Formula	System	Functional	Remark	Result
cassiterite (tin dioxide)	cadmium dopant on a tin site, charge -2, atom: O with 2 Sn at 1.97 to 1.99 Å and 1 Cd at 2.24 Å, 2.2 Å from the defect	r2SCAN ΔSCF	such values missed their lab check	binding-energy shift of the O 1s photoemission peak from its position in the defect-free material -1.57 eV; initial-state contribution to the O 1s core-level shift relative to the perfect crystal -1.62 eV; final-state term of the O 1s CLS (referenced to the defect-free bulk) 0.05 eV
Rh(211): cyclo[CH(CH2CH3)CH2CH2CH2CH2]* → cyclo[C(CH2CH3)CH2CH2CH2CH2]* + H*	-	optB88-vdW//rev-vdW-DF2	not checked against measurements	ΔE of reaction with adsorbates at infinite separation -0.08 eV
bare copper(111)	reaction HfI4 → HfI3* + I* at a full inhibitor layer of 3-hexyne (bound by hexyne → C6H9* + ½ H2; 2.7 per nm²), less one molecule per cell,, surface cell area 1.48 nm², p = 10 Pa	transition-state theory on r2SCAN+rVV10	not checked against measurements; the inhibitors move aside, over an unknown barrier; with estimated vibrations	log10 of the net rate per site in s⁻¹ at 150 °C, ignoring competing reactions 3.9; log10 of the net rate per site in s⁻¹ at 250 °C, ignoring competing reactions 3.7; log10 of the net rate per site in s⁻¹ at 350 °C, ignoring competing reactions 3.4
3C-gallium phosphide	phosphorus self-interstitial, charge +1, Cs symmetry, local vibrational mode: the 6th highest of 6 found about its light atoms, mostly of atoms other than the defect's P, in a phonon gap	r2SCAN	further local modes may be missing	kinetic-energy fraction of the mode carried by the higher-contributing of 2 P atoms 2.19 Å from the defect's P 0.32; E_kin(atom)/E_kin(mode) for P at 2.19 Å from the defect P (smaller ratio of 2 such atoms) 0.31; fraction of the mode's kinetic energy on a nearby Ga atom (larger contribution of 2 such atoms) 0.10; modal KE fraction (nearby Ga, lower value of 2) 0.09; mode kinetic energy fraction on the defect P 0.05